Simulation summary

formula, space group, system, functional, average displacement of first-nearest-neighbor atoms away from the defect site [Å], greatest distance moved by any host atom [Å]
monoclinic VHf3S2Se6, Cm, "neutral v_{S} center (next to 1 Hf and 2 V), 36-atom supercell", r²SCAN+D3(BJ), 0.446, 0.472
orthorhombic Al6Pt2TaTi3, Imm2, "neutral Ti_{Al} center (site 4 of 6), 24-atom supercell", r2SCAN meta-GGA, -0.004, 0.068
rhombohedral Al4NiLaGe2, R-3m, "neutral V_{La} center, 32-atom supercell", r2SCAN meta-GGA, -0.019, 0.045
rhombohedral Zn2Cd5Te7, R3m, "neutral V_{Cd} center (site 1 of 5), 42-atom supercell", r2SCAN meta-GGA, -0.260, 0.287
tetragonal MoW3, I4/mmm, "neutral V_{Mo} center, 32-atom supercell", r2SCAN meta-GGA, -0.024, 0.035
trigonal In3Ag2RhLa3, P31m, "neutral V_{La} center, 27-atom supercell", r2SCAN meta-GGA, -0.019, 0.130
hexagonal Ru6YP4, P-6m2, "neutral V_{P} center (9-fold site), 33-atom supercell", r2SCAN meta-GGA, -0.091, 0.255
tetragonal RhV8, I4/mmm, "neutral v_{V} center (next to 8 V), 27-atom supercell", r2SCAN meta-GGA, -0.089, 0.092